* orthorhombic Sn$_3$Si$_2$CGe$_4$ (Imm2): r²SCAN electronic DOS in a window of about ±0.4 eV centered on the Fermi energy 0.063 states/eV per atom